{"formula": "InSe2", "sg": "No. 12", "case": "atomically thin sheet, 2 layers", "xc": "HSE03", "calculated band gap [eV]": 0.96}
{"formula": "purpurite (manganese(III) phosphate)", "case": "Ti incorporated on the Mn sublattice (Ti_Mn), 12.5% Ti", "xc": "PBE0", "remark": "not the ground state", "calculated energy separation between the highest filled and lowest empty states [eV]": 0.765, "total magnetic moment per cell [Bohr magnetons]": 29, "largest on-site spin moment [Bohr magnetons]": 4.025}
{"formula": "Pt3Pd2Ga", "sg": "No. 12", "case": "(010) surface plane, 12.5 Å film", "xc": "DFT (r2SCAN)", "density of states N(E) averaged over approximately E_F ± 0.2 eV [states/eV per atom]": 1.068}
{"formula": "Pd6SiSb2", "sg": "No. 189", "case": "(10-10) surface plane, 18.1 Å film", "xc": "DFT (PBEsol)", "surface formation energy [J m⁻²]": 0.97}